Simulation summary

| Crystal | Case | Theory | Remark | Enthalpy relative to AbA BcB stacking [meV per unit cell] | d_int (distance between the layers' facing atomic planes) [Å] |
|---|---|---|---|---|---|
| bilayer of MoSSe (S-Mo-Se from the bottom) on MoSSe (Se-Mo-S from the bottom) in AbA AbA stacking | at 8 GPa vertical pressure, sites listed from the bottom up, capitals for anions | optB86b-vdW | not checked against measurements; sensitive to the choice of valence shells | 344.19 | 3.096 |